r2SCAN+SOC gives AuPd (space group #59) a volume of 16.1 Å³/atom. r2SCAN+D3(BJ) gives AlInN2 (space group #115) (+1% uniaxial strain along [100]) a volume of 12.7 Å³/atom. r2SCAN+SOC predicts that Pd7Au (space group #225) has a volume of 15.2 Å³/atom. SOGGA gives Ag3Cu (space group #25) a volume of 15.2 Å³/atom.